Simulation summary

YNiGa5 (P4/mmm) / DFT-r2SCAN / Drude plasma frequency: 5.9 eV / ⟨v_F²⟩^(1/2): 0.81 ×10⁶ m/s / total density of states at EF (spin up + spin down): 0.35 per eV per atom / dimensionless electron–phonon coupling (EPC) strength λ: 0.48 / electron–phonon transport coupling constant λtr: 0.49 / energy below which phonons contribute 50% of the transport coupling constant λtr: 13 meV
orthorhombic Ba1 Ge6 (Cmcm, orthorhombic) / DFT-r2SCAN / Drude plasma frequency: 4.5 eV / ⟨v_F²⟩^(1/2): 0.71 ×10⁶ m/s / total density of states at EF (spin up + spin down): 0.35 per eV per atom / dimensionless electron–phonon coupling (EPC) strength λ: 0.66 / electron–phonon transport coupling constant λtr: 0.73 / energy below which phonons contribute 50% of the transport coupling constant λtr: 9.6 meV
Nb2Ge (I4/mcm) / DFT-r2SCAN / Drude plasma frequency: 3.3 eV / ⟨v_F²⟩^(1/2): 0.33 ×10⁶ m/s / logarithmic average phonon frequency ω_log: 16 meV / ħω̄_2: 19 meV / λ⟨(ħω)²⟩: 250 meV² / λ-weighted median phonon energy: 16 meV
orthorhombic Al5 Ba1 Cu1 Ir1 (Imm2, orthorhombic) / PBEsol + spin-orbit coupling / Drude plasma frequency: 4.2 eV / ⟨v_F²⟩^(1/2): 0.66 ×10⁶ m/s / total density of states at EF (spin up + spin down): 0.30 per eV per atom / dimensionless electron–phonon coupling (EPC) strength λ: 0.30 / electron–phonon transport coupling constant λtr: 0.29 / energy below which phonons contribute 50% of the transport coupling constant λtr: 18 meV